Computed values

Q: What does r²SCAN+rVV10 on rev-vdW-DF2 geometries give for an ordered monolayer of the thiol C6H5F9S (R-SH → RS* + ½ H2, R = 1H,1H,2H,2H-perfluorohexyl) on clean silver (111) surface (3.47 × 10¹⁴ molecules/cm², 1 per cell) (remark: not checked against measurements; without the metal adatoms that real thiolates bind)?
A: The SAM formation energy per molecule vs the unfunctionalized surface and gas-phase precursor (negative if exothermic) is -1.38 eV.